When the neutral point defect V_Sr in sodium strontium oxide Na2SrO2 in P-3m1 (45-atom simulation cell) is calculated with HSE06, the theoretical largest eigenvalue gap in the neighborhood of the Fermi level is 3.596 eV, the theoretical gap between the highest occupied and lowest unoccupied levels is 0.146 eV, the total magnetization of the cell is 2 μB and the largest atomic spin magnetic moment is 0.323 μB.

When a (10-10)-oriented surface of Eu-Cd-Sn compound EuCdSn in P63mc (4.2 Å thick film) is calculated with PBEsol, the theoretical energy gap is 0.0 eV.

When In3Al2P5 in C2/m is calculated with HSE06, the density of states within about 0.4 eV of the Fermi energy is 0.345 states/eV per atom.

When the Ta-Rh-Al compound TaRh2Al in P4/mmm is calculated with HSE06 (remark: doubtful: it includes the strain energy of another functional's geometry), the ΔHf is -1.0 eV per atom.